DFT results

formula, space group, theory, remark, excess enthalpy over a mechanical mixture of R-3m AgCoS2 and R-3m AgCoSe2 [meV/atom]
AgCoSeS, "Cm, no. 8", MACE-MPA-0+D3(BJ) (machine-learned potential), doubtful: the cell and its end members may not have kept one structure, 2.721